At the ωB97M-V/SMD//B3LYP-D4 level, the first transition state in the aqueous cleavage of the P-O bond of PO(OH)2-OSi(OH)3 (a cluster model of phosphosilicate glass) by HF2⁻ (3 further explicit waters, etchant at 1 mol/L, associative path; at this point: P-F forms and H transfer) shows a P(central)–O(leaving) Wiberg index of 0.67, an IAO charge on the central P atom of 2.25 e, a q_IAO(leaving O) of -1.00 e and a WBI of the forming P–F bond of 0.24. At the ωB97M-V/SMD//B3LYP-D4 level, the first intermediate in the aqueous cleavage of the P-O bond of PH(O)(OCH2CH3)-OCH2CH3 by acid hydrolysis with H3O⁺ (3 further explicit waters, etchant at 1 mol/L, associative path; at this point: adduct) shows a P(central)–O(leaving) Wiberg index of 0.76, an IAO charge on the central P atom of 1.93 e and a q_IAO(leaving O) of -0.69 e. According to ωB97M-V/SMD//B3LYP-D4, the second transition state in the aqueous cleavage of the P-O bond of PH(O)(OCH2CH3)-OCH2CH3 by acid hydrolysis with H3O⁺ (3 further explicit waters, etchant at 1 mol/L, associative path; at this point: H transfer) has a P(central)–O(leaving) Wiberg index of 0.78, an IAO charge on the central P atom of 1.94 e and a q_IAO(leaving O) of -0.70 e. According to ωB97M-V/SMD//B3LYP-D4, the intermediate in the aqueous cleavage of the P-O bond of [PH(O)2-OCH2CH3]⁻ by OH⁻ (3 further explicit waters, etchant at 1 mol/L, associative path; at this point: adduct) (remark: continuum solvation is poor at so high a charge) has a P(central)–O(leaving) Wiberg index of 0.41, an IAO charge on the central P atom of 1.89 e and a q_IAO(leaving O) of -0.75 e. At the ωB97M-V/SMD//B3LYP-D4 level, the intermediate in the aqueous cleavage of the P-O bond of PO(OH)2-OSi(OH)3 (a cluster model of phosphosilicate glass) by acid hydrolysis with H3O⁺ (3 further explicit waters, etchant at 1 mol/L, associative path; at this point: adduct) shows a P(central)–O(leaving) Wiberg index of 0.59, an IAO charge on the central P atom of 2.24 e and a q_IAO(leaving O) of -1.00 e.